{"formula": "RhLiAg2H6", "sg": "P-3m1, #164", "xc": "GGA-PBEsol", "bulk elastic modulus [GPa]": 42}